Calculated properties

| crystal | symmetry | theory | electronic DOS in a window of about ±0.2 eV centered on the Fermi energy [states/eV per atom] |
|---|---|---|---|
| PdPtSi₂ | Pmc2₁, #26 | r2SCAN | 0.232 |